DFT results

* Al5As2Sb3 (#119), ε_biax = -1% in the (001) plane: HSE06 computed smallest direct gap 1.421 eV
* Al3NP2 (C222): HSE06 computed smallest direct gap 1.046 eV, hole mass (harmonic mean over directions) 0.503 m_e
* Zr2Hf3S6Se4 (#156), pressure: 2 GPa: HISS computed smallest direct gap 1.797 eV
* Sr3PBr3 (#221): HSE06 computed smallest direct gap 2.321 eV, hole mass (harmonic mean over directions) 0.438 m_e
* lanthanum lutetium vanadium oxide (LaLuV2O8) (#119), under biaxial strain of +1% in the (001) plane, other dimensions fixed: rMS-RPBEl computed smallest direct gap 3.224 eV
* InGa3P2Sb2 (P-4m2), -2% biaxial strain in the (001) plane: HSE06 computed smallest direct gap 0.783 eV, energy relative to the unstrained cell 7.039 meV/atom, mean in-plane stress, positive in tension -2.238 GPa
* Ga2CuAsS2 (#119): HISS computed smallest direct gap 1.630 eV
* Al2NP (#26), pressure: 4 GPa: DD-RSH-CAM computed smallest direct gap 1.627 eV